First-principles data

* clinoenstatite (MgSiO3) (P2_1/c, no. 14): r2SCAN meta-GGA (remark: doubtful) hole mass (harmonic mean over directions) 6.151 m_e
* ordered In0.2Sc0.6Al0.2N (Cm, no. 8): r2SCAN meta-GGA hole mass (harmonic mean over directions) 0.642 m_e
* Sr2ZrPbO6 (P4/mmm, no. 123): DFT-LDA (remark: doubtful) hole mass (harmonic mean over directions) 1.401 m_e
* GeSiO4 (P312): r2SCAN meta-GGA hole mass (harmonic mean over directions) 2.117 m_e